With r²SCAN, we obtain for SnSi3O8 in P3221 a formation energy from the elements of -2.62 eV/atom.
Calculations on Ca2BN in P21/c with r²SCAN yield a formation energy from the elements of -0.72 eV/atom.
With r2SCAN+rVV10, we obtain for Sr2Pd3Bi5 in Cmc21 a formation energy from the elements of -0.56 eV/atom.
Calculations on Ag3TaS4 in P-43m with r²SCAN yield a formation energy from the elements of -0.58 eV/atom.